diamond cubic silicon, substitutional zinc dopant, defect charge of -2 by HSE -> zinc–silicon distance for the 4 closest silicon neighbors 2.34 Å, Zn–Si bond-stretching force constant (4 nearest Si neighbours) 6.4 eV/Å²